Computed values

Al2AgCsCl8 in P-3 by r²SCAN+rVV10 => calculated smallest valence-to-conduction band separation at the same k-point 4.45 eV
Y2TeS2 in Immm by hybrid DFT (HSE06) => calculated smallest valence-to-conduction band separation at the same k-point 2.84 eV, calculated fundamental gap including spin–orbit effects 2.46 eV, calculated smallest same-k valence-to-conduction gap with SOC 2.80 eV
NiPbLi4O6 in C2 by hybrid DFT (HSE06) => calculated smallest valence-to-conduction band separation at the same k-point 3.26 eV, calculated fundamental gap including spin–orbit effects 2.91 eV
LaAcO2Te in I4mm by hybrid DFT (HSE06) => calculated smallest valence-to-conduction band separation at the same k-point 3.06 eV, calculated fundamental gap including spin–orbit effects 2.63 eV, calculated smallest same-k valence-to-conduction gap with SOC 2.73 eV